* Cs3PrNd2Te6 (space group C2/m): r²SCAN+rVV10 electrons per atom (filled shells, Te 5p) 4.8, band centre from the valence band top (filled shells, Te 5p) -1.44 eV
* CoMnIO6 (space group P-31c): r²SCAN+U volume 11.0 Å³/atom
* SrZrGe2O7 (space group C2): r2SCAN electrons per atom (filled shells, O 2p) 5.0, band centre from the valence band top (filled shells, O 2p) -1.93 eV
* CaCu6Sb4 (space group P-6): r2SCAN unscreened plasma energy of free electrons 3.86 eV, lowest plasmon 14.83 eV, plasmonic quality −ε1/ε2 at 633 nm 0.10, sunlight absorbed by an opaque piece 36 %, daylight through a 10 nm film 25 %, width of hyperbolic range 0.00 eV
* Sr2CuCrO3S (space group P4/nmm): r2SCAN nearest neighbours (Cr–O) 1.88 Å, nearest neighbours (Cu–S) 2.40 Å, nearest neighbours (Sr–O) 2.45 Å
* Fr2LiAcCl6 (space group Fm-3m): r²SCAN+rVV10 highest NQR line (Cl) 1.99 MHz
* Mg2PSe (space group Cm): r2SCAN electron density of states mass 0.32 m_e, effective density of conduction states at 300 K 4.6e+18 per cm³, distance to the next conduction band 0.93 eV, hole mass 1.0 m_e, hole density of states mass 4.1 m_e, effective density of valence states at 300 K 2.1e+20 per cm³
* IrNb3Te6 (space group P6322): r2SCAN mean interband ε2 from 800 to 2500 nm 19